Relaxed structures from a DFT study of interstitial H near the interface of amorphous Al2O3 on bixbyite In2O3(001)

They can include metastable forms and reference structures, such as a clean host or a free molecule. Learned potentials proposed many of the starting structures, and made any amorphous part.

A periodic cell (Al44HIn48O138, net moment 1 μB), relaxed in HSE06:
231
Lattice="10.1571 0 0 0 10.1571 0 0 0 26.5713" pbc="T T T"
O 9.614 3.086 0.103
O 6.423 4.063 0.085
O 1.913 4.473 0.218
O 3.89 9.481 0.326
In 2.712 7.756 0.933
In 0.296 9.733 1.005
In 7.72 2.792 1.108
In 0.092 4.954 1.107
In 7.622 7.779 1.148
In 5.29 0.562 1.243
In 2.737 2.806 1.228
H 9.889 2.024 1.315
In 5.348 5.479 1.269
O 9.669 1.333 1.994
O 1.186 6.443 2.136
O 6.303 9.091 2.145
O 4.217 4.047 2.218
O 4.006 6.793 2.334
O 1.761 9.137 2.393
O 3.686 1.35 2.535
O 8.726 4.103 2.472
O 6.816 6.355 2.509
O 9.08 8.782 2.465
O 6.549 1.726 2.613
O 1.38 3.66 2.666
In 2.662 5.26 3.339
In 7.765 0.094 3.39
In 0.484 7.776 3.658
In 5.507 7.756 3.696
In 4.915 2.69 3.776
In 10.032 2.747 3.777
In 2.676 0.158 3.989
In 7.788 5.238 4.068
O 8.771 1.287 4.79
O 1.375 1.712 4.85
O 6.451 3.679 4.817
O 9.1 6.827 4.787
O 3.997 8.732 4.763
O 3.665 4.141 4.906
O 1.723 6.37 4.881
O 6.766 9.181 4.886
O 6.321 6.434 5.23
O 1.256 9.124 5.192
O 4.108 1.34 5.269
O 9.2 4.059 5.272
In 0.167 0.491 6.229
In 7.767 2.7 6.234
In 0.163 5.607 6.241
In 2.672 7.785 6.228
In 7.751 7.775 6.235
In 5.212 9.973 6.239
In 2.703 2.706 6.252
In 5.22 4.908 6.254
O 6.343 1.366 7.181
O 1.273 4.056 7.205
O 4.097 6.446 7.203
O 9.184 9.125 7.174
O 1.718 1.284 7.591
O 9.121 1.73 7.606
O 6.798 4.13 7.555
O 8.736 6.365 7.556
O 6.407 8.758 7.636
O 3.637 9.21 7.554
O 4.031 3.672 7.681
O 1.338 6.827 7.653
In 7.756 0.171 8.406
In 2.683 5.25 8.444
In 0.497 2.708 8.761
In 5.574 2.709 8.786
In 4.862 7.796 8.764
In 9.952 7.792 8.772
In 2.675 0.169 9.12
In 7.771 5.248 9.096
O 6.416 6.824 9.837
O 6.795 1.29 9.94
O 4.018 1.734 9.937
O 9.115 3.663 9.865
O 1.328 8.764 9.899
O 8.726 9.218 9.932
O 1.709 4.131 9.983
O 3.635 6.389 9.969
O 6.372 4.069 10.305
O 9.192 6.437 10.329
O 4.085 9.156 10.323
O 1.249 1.37 10.357
In 5.197 0.535 11.325
In 2.679 2.687 11.345
In 7.784 2.716 11.282
In 0.14 4.883 11.299
In 5.249 5.609 11.279
In 2.682 7.824 11.306
In 7.723 7.797 11.273
In 0.118 10.005 11.304
O 4.136 4.04 12.169
O 6.289 9.142 12.226
O 1.234 6.43 12.349
O 9.173 1.374 12.38
O 6.42 1.813 12.635
O 8.756 4.124 12.633
O 6.799 6.372 12.6
O 9.091 8.777 12.631
O 1.358 3.653 12.749
O 4.027 6.876 12.685
O 1.675 9.193 12.663
O 3.621 1.309 12.846
In 7.673 0.131 13.426
In 2.737 5.272 13.378
In 0.385 7.75 13.782
In 4.918 2.733 13.851
In 9.994 2.73 13.908
In 5.519 7.748 13.92
In 7.872 5.312 14.14
In 2.566 0.058 14.275
O 3.828 4.252 14.809
O 8.915 6.983 14.858
O 6.979 8.959 14.876
O 4.166 9.046 14.985
O 1.058 1.399 15.069
O 6.718 3.57 15.081
O 8.675 1.119 15.201
O 5.796 1.249 15.211
O 6.12 6.15 15.246
O 2.134 6.268 15.247
O 9.34 4.158 15.325
O 1.104 8.886 15.435
Al 7.252 2.001 15.782
Al 7.993 8.064 15.939
Al 4.779 0.131 16.082
Al 10.136 0.163 16.079
Al 6.019 4.739 16.238
O 3.339 1.151 16.252
Al 3.05 4.924 16.275
O 1.599 3.857 16.416
Al 1.914 2.075 16.709
Al 0.055 4.768 16.707
Al 1.664 7.296 16.65
O 9.136 9.05 16.912
O 4.629 4.093 17.115
O 0.107 6.497 17.19
O 7.449 4.875 17.388
O 7.06 7.604 17.358
O 0.636 1.062 17.517
O 7.304 2.055 17.554
O 2.849 6.117 17.63
O 5.568 9.893 17.586
O 1.462 8.489 18.018
O 9.757 3.931 18.303
Al 9.863 8.122 18.343
Al 7.992 3.477 18.397
Al 7.585 6.317 18.393
O 2.454 2.759 18.458
Al 4.169 3.195 18.547
Al 5.854 8.294 18.572
Al 6.514 0.81 18.708
O 4.146 7.984 18.978
Al 0.762 0.687 19.25
Al 1.093 3.573 19.328
Al 2.6 8.7 19.34
O 5.018 1.815 19.379
Al 3.358 6.21 19.381
O 6.215 6.591 19.406
O 8.898 6.945 19.44
O 4.288 4.558 19.645
O 6.82 9.407 19.591
O 9.742 9.522 19.595
O 6.936 3.899 19.718
O 2.461 0.252 19.754
O 7.726 1.439 20.046
O 0.3 2.174 20.14
O 1.878 4.866 20.231
O 2.117 7.314 20.297
Al 5.941 5.301 20.587
Al 8.241 9.816 20.643
Al 3.927 1.011 20.759
Al 6.473 2.558 20.903
O 4.283 6.246 21.209
Al 8.556 6.771 21.237
Al 3.68 4.242 21.4
Al 9.229 2.246 21.508
O 3.092 2.473 21.495
Al 1.656 6.151 21.619
O 5.527 1.214 21.726
O 7.308 5.66 21.734
O 5.439 3.936 21.778
O 7.892 8.359 21.789
O 3.734 9.492 21.768
O 9.173 0.522 21.998
O 10.045 6.11 21.981
O 7.74 2.926 22.103
Al 3.979 7.711 22.173
O 0.118 3.383 22.444
O 2.467 4.669 22.664
Al 1.794 2.858 22.765
O 1.491 0.974 22.938
O 2.399 7.335 22.852
Al 6.939 4.227 23.071
Al 2.938 0.004 23.189
Al 6.94 8.289 23.331
Al 0.005 0.075 23.38
Al 9.948 4.94 23.371
Al 5.737 1.183 23.466
O 5.22 7.724 23.466
O 0.118 8.575 23.945
O 6.901 10.016 23.988
O 4.114 0.926 24.112
O 6.167 2.721 24.163
O 8.436 4.659 24.176
O 6.12 5.372 24.166
O 7.95 7.368 24.421
O 1.591 3.175 24.546
O 0.833 5.886 24.537
Al 1.765 7.708 24.52
O 2.51 9.35 24.64
O 9.492 1.051 24.761
Al 4.821 6.354 24.864
Al 2.288 4.867 25.109
O 4.061 4.586 25.22
Al 7.477 5.804 25.249
Al 7.941 0.344 25.376
O 3.134 6.816 25.447
Al 9.458 7.743 25.365
Al 0.481 2.231 25.538
Al 5.228 3.301 25.52
Al 3.248 0.477 25.729
O 6.008 6.734 26.267
O 0.893 8.045 26.305
O 8.637 9.13 26.293
O 4.241 2.022 26.418
O 1.624 1.168 26.477
O 8.786 6.33 26.541
O 6.997 1.159 26.557

A periodic cell (Al88HIn96O276, charge +1), relaxed in HSE06:
461
Lattice="10.1571 10.1571 0 -10.1571 10.1571 0 0 0 26.5713" pbc="T T T"
O 6.997 11.317 0.005
O -0.572 13.381 -0.002
O -0.547 3.084 0.121
O -3.766 4.042 0.125
O 1.904 4.474 0.234
O -3.701 14.164 0.165
O 1.953 14.658 0.249
O -6.278 9.489 0.358
O 3.874 9.492 0.351
In -7.442 7.757 0.936
In 2.675 7.786 0.95
In 0.296 19.896 1.012
In -2.441 2.797 1.117
In 0.087 4.966 1.103
In -2.547 7.764 1.15
In 7.609 7.777 1.143
In 0.205 9.837 1.078
In -2.287 12.845 1.121
In 0.086 15.103 1.084
In 2.728 2.809 1.235
In 5.286 10.726 1.245
In 2.713 12.952 1.237
H -0.283 2.022 1.326
In 5.365 5.444 1.271
In -4.835 5.476 1.27
In -4.866 10.736 1.254
O -0.501 1.335 2.012
O 1.2 6.44 2.146
O -3.848 9.094 2.139
O 6.304 9.1 2.148
O -0.847 11.398 2.102
O 1.174 16.588 2.145
O -5.965 14.216 2.24
O 4.202 14.204 2.236
O -6.16 6.796 2.349
O 4.008 6.801 2.33
O -8.408 9.132 2.411
O 1.718 9.179 2.413
O -1.436 4.11 2.483
O -3.364 6.341 2.521
O -1.083 8.665 2.478
O -1.419 14.289 2.483
O -3.35 16.523 2.526
O -1.083 18.94 2.478
O -6.506 11.514 2.55
O 3.691 11.503 2.553
O -3.665 11.891 2.632
O 6.547 11.885 2.629
O 1.368 3.665 2.682
O 1.376 13.786 2.679
In 2.665 5.263 3.333
In -2.333 10.288 3.335
In 2.638 15.402 3.328
In 7.763 10.251 3.384
In -4.631 7.777 3.684
In 0.481 7.769 3.658
In 5.504 7.752 3.685
In -0.18 12.834 3.688
In 0.483 17.928 3.655
In -0.132 2.75 3.779
In -5.242 12.845 3.772
In 4.902 12.848 3.778
In -7.485 10.316 3.993
In 2.663 10.318 3.997
In -2.378 5.242 4.073
In -2.361 15.386 4.063
O -1.052 6.809 4.804
O -6.15 8.733 4.762
O 3.997 8.73 4.761
O 8.764 11.444 4.79
O 1.353 11.863 4.833
O -3.713 13.846 4.827
O 6.441 13.837 4.819
O -1.057 16.987 4.79
O 1.363 1.713 4.86
O 3.661 4.142 4.914
O 1.724 6.367 4.884
O -3.365 9.194 4.859
O 6.763 9.182 4.883
O -1.41 11.44 4.868
O 3.655 14.3 4.911
O 1.725 16.527 4.881
O -3.839 6.441 5.235
O 6.319 6.438 5.233
O -8.899 9.125 5.197
O 1.25 9.117 5.207
O -0.967 4.055 5.279
O -6.055 11.495 5.276
O 4.098 11.496 5.279
O -0.949 14.204 5.256
In 0.166 0.493 6.23
In -2.396 2.699 6.233
In 0.158 5.607 6.245
In -7.482 7.785 6.223
In -2.401 7.789 6.221
In 2.667 7.784 6.227
In 7.747 7.772 6.23
In -4.928 9.975 6.221
In 5.207 9.969 6.234
In 0.154 10.66 6.229
In -2.379 12.862 6.236
In 2.681 12.867 6.239
In 0.157 15.752 6.227
In 2.704 2.707 6.252
In -4.935 15.062 6.252
In 5.213 15.065 6.251
O 1.27 4.056 7.201
O -6.064 6.446 7.199
O 4.094 6.445 7.198
O -0.974 9.127 7.177
O -3.815 11.527 7.183
O 6.342 11.521 7.172
O 1.269 14.215 7.206
O -0.98 19.284 7.164
O -6.516 9.212 7.544
O -1.038 1.731 7.601
O -3.363 4.13 7.551
O -1.428 6.37 7.555
O -3.75 8.76 7.623
O 6.402 8.757 7.63
O 3.634 9.208 7.55
O -8.441 11.443 7.591
O 1.716 11.445 7.586
O -1.038 11.891 7.637
O -3.358 14.289 7.558
O -1.424 16.523 7.551
O 1.333 16.984 7.64
O 1.333 6.825 7.652
O -6.127 13.83 7.681
O 4.026 13.828 7.672
In 2.682 5.25 8.443
In -2.402 10.333 8.408
In 7.752 10.328 8.402
In 2.679 15.409 8.441
In 0.497 2.709 8.763
In -5.296 7.802 8.759
In -0.211 7.794 8.773
In 4.858 7.797 8.764
In -4.581 12.867 8.787
In 0.497 12.867 8.77
In 5.569 12.869 8.783
In -0.206 17.948 8.766
In -2.391 5.253 9.095
In -7.479 10.327 9.117
In 2.672 10.329 9.117
In -2.387 15.408 9.099
O -3.744 6.829 9.832
O 6.414 6.827 9.833
O -1.045 3.665 9.858
O 1.326 8.766 9.892
O -1.435 9.218 9.93
O 8.726 9.218 9.921
O -3.365 11.45 9.939
O 6.792 11.453 9.928
O -6.141 11.893 9.931
O 4.016 11.893 9.929
O -1.043 13.828 9.869
O 1.328 18.922 9.888
O 1.705 4.132 9.977
O 3.632 6.394 9.963
O 1.708 14.29 9.979
O 3.633 16.552 9.959
O -3.789 4.074 10.296
O -0.967 6.437 10.325
O -6.073 9.159 10.316
O 4.082 9.16 10.316
O -3.788 14.23 10.301
O -0.964 16.597 10.322
O 1.249 1.37 10.351
O 1.251 11.527 10.354
In -2.377 2.72 11.281
In 2.679 2.689 11.347
In 0.137 4.885 11.302
In -4.911 5.613 11.28
In 5.248 5.612 11.283
In -7.476 7.828 11.305
In -2.436 7.799 11.278
In 2.68 7.828 11.307
In 7.723 7.8 11.274
In 0.117 10.007 11.307
In -4.964 10.697 11.33
In 5.192 10.697 11.327
In 2.68 12.847 11.348
In -2.376 12.877 11.286
In 0.138 15.043 11.305
In 0.119 20.164 11.303
O -3.868 9.146 12.223
O 6.291 9.148 12.218
O -6.025 14.202 12.164
O 4.133 14.203 12.164
O 1.233 6.434 12.346
O 1.235 16.592 12.346
O -0.987 1.377 12.372
O -0.986 11.534 12.376
O -1.406 4.126 12.63
O -3.36 6.372 12.596
O -1.066 8.778 12.628
O -3.741 11.975 12.633
O 6.415 11.976 12.627
O -1.405 14.285 12.633
O -3.358 16.532 12.595
O -1.064 18.936 12.623
O 1.352 3.655 12.742
O -6.13 6.879 12.679
O 4.028 6.879 12.68
O -8.48 9.197 12.656
O 1.676 9.197 12.658
O 1.353 13.813 12.744
O -6.537 11.469 12.84
O 3.621 11.469 12.839
In 2.734 5.275 13.382
In -2.487 10.292 13.431
In 7.671 10.293 13.428
In 2.735 15.432 13.383
In 0.386 7.753 13.788
In 0.387 17.912 13.786
In -0.165 2.731 13.912
In -4.64 7.747 13.926
In 5.519 7.748 13.924
In -5.24 12.89 13.86
In -0.165 12.889 13.914
In 4.918 12.891 13.858
In -2.287 5.313 14.144
In -2.287 15.471 14.145
In -7.592 10.218 14.28
In 2.564 10.218 14.28
O 3.818 4.246 14.807
O 3.819 14.402 14.807
O -1.243 6.986 14.854
O -3.174 8.955 14.874
O 6.984 8.956 14.871
O -1.242 17.145 14.852
O -5.989 9.05 14.981
O 4.17 9.051 14.978
O 1.057 1.404 15.068
O -3.441 3.572 15.085
O 1.056 11.561 15.069
O -3.441 13.728 15.084
O -4.04 6.145 15.244
O 6.117 6.145 15.242
O 2.142 6.274 15.249
O -1.483 11.28 15.199
O 8.675 11.281 15.197
O -4.357 11.402 15.208
O 5.801 11.403 15.204
O 2.142 16.43 15.249
O -0.816 4.162 15.323
O -0.817 14.32 15.323
O 1.103 8.894 15.431
O 1.104 19.051 15.431
Al -2.906 12.159 15.789
Al 7.253 12.16 15.788
Al -2.16 8.066 15.944
Al 7.999 8.068 15.942
Al -0.017 0.168 16.083
Al -5.377 10.29 16.086
Al -0.019 10.324 16.085
Al 4.781 10.291 16.082
Al -4.132 4.741 16.25
O -6.818 11.31 16.246
O 3.339 11.311 16.244
Al -4.132 14.898 16.247
Al 3.052 4.924 16.28
Al 3.051 15.079 16.28
O 1.599 3.859 16.415
O 1.597 14.015 16.415
Al 1.918 2.081 16.716
Al 0.053 4.766 16.713
Al 1.667 7.29 16.662
Al 1.916 12.236 16.716
Al 0.051 14.923 16.712
Al 1.666 17.446 16.662
O -1.019 9.054 16.915
O -1.018 19.212 16.913
O -5.528 14.253 17.116
O 4.629 14.252 17.118
O 0.106 6.497 17.189
O 0.104 16.655 17.188
O -2.702 4.875 17.395
O -3.095 7.602 17.361
O 7.063 7.604 17.357
O -2.703 15.033 17.392
O 0.641 1.065 17.521
O 0.639 11.222 17.523
O 2.85 6.116 17.637
O -4.588 9.896 17.589
O 5.573 9.898 17.584
O -2.854 12.215 17.559
O 7.305 12.216 17.558
O 2.846 16.269 17.637
O 1.461 8.491 18.02
O 1.462 18.644 18.023
O -0.394 3.933 18.312
O -0.398 14.089 18.308
Al -2.16 3.475 18.41
Al -2.566 6.32 18.401
Al -0.294 8.132 18.351
Al -2.163 13.633 18.408
Al -2.57 16.477 18.399
Al -0.296 18.287 18.35
O 2.456 2.768 18.462
O 2.455 12.923 18.462
Al -4.301 8.296 18.58
Al 5.857 8.299 18.573
Al -5.985 13.361 18.555
Al 4.171 13.356 18.556
Al -3.645 10.971 18.717
Al 6.512 10.971 18.715
O -6.011 7.982 18.98
O 4.145 7.994 18.976
Al 1.098 3.579 19.345
Al -7.554 8.703 19.346
Al 2.597 8.706 19.345
Al -9.393 10.851 19.259
Al 0.762 10.855 19.261
Al 1.095 13.737 19.338
Al 3.378 6.228 19.386
O -3.936 6.594 19.414
O 6.21 6.594 19.402
O -1.253 6.949 19.446
O -5.141 11.977 19.384
O 5.016 11.972 19.385
Al 3.356 16.366 19.391
O -1.259 17.108 19.446
O -3.336 9.41 19.598
O 6.822 9.409 19.594
O -0.415 9.532 19.602
O -0.415 19.687 19.599
O -3.217 3.903 19.728
O 4.291 4.569 19.651
O -3.22 14.064 19.725
O 4.292 14.717 19.657
O -7.694 10.412 19.761
O 2.46 10.413 19.764
O 7.723 11.6 20.05
O -2.434 11.602 20.052
O 0.303 2.18 20.153
O 0.301 12.342 20.154
O 1.882 15.03 20.239
O 1.888 4.855 20.268
O 2.117 7.313 20.296
O 2.123 17.477 20.31
Al -4.211 5.307 20.598
Al 8.242 9.826 20.649
Al -4.216 15.467 20.594
Al -1.915 9.827 20.653
Al -6.229 11.174 20.77
Al 3.93 11.171 20.771
Al -3.68 12.725 20.914
Al 6.484 12.719 20.916
O -5.869 6.249 21.219
O 4.286 6.262 21.214
Al -1.592 6.778 21.246
Al -1.597 16.937 21.247
Al 3.676 4.249 21.406
Al 3.687 14.4 21.415
Al -0.909 2.256 21.532
Al -0.919 12.414 21.532
O -7.063 12.635 21.507
O 3.098 12.633 21.51
Al 1.666 6.162 21.631
Al 1.663 16.312 21.631
O -2.842 5.667 21.744
O -4.63 11.384 21.736
O 5.531 11.379 21.738
O -2.854 15.834 21.74
O -2.258 8.364 21.796
O 7.895 8.37 21.798
O -6.419 9.497 21.781
O 3.74 9.499 21.783
O -4.718 14.105 21.786
O 5.448 14.099 21.792
O -0.102 6.118 21.995
O -0.983 10.688 22.014
O 9.181 10.686 22.008
O -0.106 16.275 21.992
O -2.405 2.933 22.115
O -2.413 13.098 22.111
Al -6.172 7.716 22.182
Al 3.987 7.719 22.192
O 0.135 3.389 22.472
O 0.128 13.541 22.476
O 2.491 4.675 22.701
O 2.472 14.826 22.678
Al 1.812 2.863 22.791
Al 1.805 13.013 22.791
O 2.401 7.349 22.863
O 2.409 17.493 22.868
O -8.659 11.136 22.956
O 1.492 11.133 22.95
Al -3.209 4.236 23.08
Al -3.222 14.398 23.082
Al -7.212 10.163 23.206
Al 2.939 10.164 23.204
Al -3.211 8.3 23.336
Al 6.941 8.3 23.339
Al 0.011 0.079 23.39
Al -0.193 4.953 23.386
Al 0.005 10.243 23.401
Al -0.201 15.106 23.382
O -4.931 7.726 23.477
O 5.223 7.733 23.488
Al 5.733 11.347 23.478
Al -4.42 11.356 23.477
O 0.12 8.584 23.965
O -3.256 10.024 23.984
O 6.9 10.026 24.001
O 0.126 18.738 23.963
O -6.038 11.083 24.131
O 4.111 11.088 24.131
O -1.708 4.671 24.187
O -4.022 5.381 24.182
O -3.994 12.893 24.176
O 6.17 12.881 24.181
O -1.722 14.847 24.164
O -4.035 15.54 24.19
O -2.199 7.395 24.442
O -2.207 17.55 24.438
Al 1.763 7.713 24.535
Al 1.775 17.865 24.534
O 1.615 3.171 24.574
O 0.851 5.889 24.558
O 1.622 13.314 24.578
O 0.851 16.04 24.554
O -7.645 9.354 24.658
O 2.505 9.359 24.659
O -0.664 1.058 24.771
O -0.666 11.209 24.791
Al -5.327 6.364 24.872
Al 4.829 6.362 24.898
Al 2.314 4.873 25.13
Al 2.294 15.008 25.124
Al -2.659 5.828 25.243
O 4.072 14.756 25.224
O 4.094 4.594 25.313
Al -2.661 15.975 25.251
Al -0.693 7.782 25.398
Al -2.231 10.504 25.381
Al 7.941 10.513 25.384
Al -0.697 17.92 25.38
O 3.134 6.821 25.462
Al 5.219 13.455 25.532
O 3.152 16.995 25.475
Al 0.482 2.236 25.55
Al 0.462 12.412 25.577
Al -4.889 13.445 25.578
Al -6.908 10.637 25.746
Al 3.226 10.641 25.748
O -4.138 6.733 26.287
O 6.027 6.736 26.297
O 0.882 8.088 26.34
O -1.542 9.144 26.32
O 8.642 9.149 26.313
O 0.896 18.211 26.325
O -5.932 12.176 26.44
O 4.227 12.18 26.434
O -8.549 11.322 26.503
O -3.202 11.317 26.536
O 1.599 11.345 26.534
O -1.366 16.515 26.548
O -1.364 6.33 26.552
